We ran scalar-relativistic r2SCAN on the sulfur–krypton neutral-atom pair in isolation (for the lowest state found, signed by the polarity of the krypton end) and found that its dipole at 1.1 Å internuclear separation is 1.65 D, its dipole at 1.2 Å internuclear separation is 1.85 D, its dipole at 1.3 Å internuclear separation is 2.14 D, its dipole at 1.4 Å internuclear separation is 2.46 D, its dipole at 1.5 Å internuclear separation is 2.76 D and its dipole at 1.6 Å internuclear separation is 3.03 D.
We ran ωB97M-V without VV10//ωB97X-D3(BJ) on gaseous InMe2(NEtMe) (name: (ethylmethylamido)dimethylindium) and found that its permanent dipole moment (PDM) is 0.76 D.
We ran scalar-relativistic r2SCAN on the titanium–tin neutral-atom pair in isolation (for the lowest state found, signed by the polarity of the tin end) and found that its dipole at 2 Å internuclear separation is -3.03 D, its dipole at 2.2 Å internuclear separation is -3.52 D and its dipole at 2.4 Å internuclear separation is -2.78 D.
When gaseous MoO2Cl2(OMe2) (name: dichloro(dimethyl ether)dioxomolybdenum) is calculated with ωB97M-V without VV10//ωB97X-D3(BJ), the permanent dipole moment (PDM) is 4.46 D.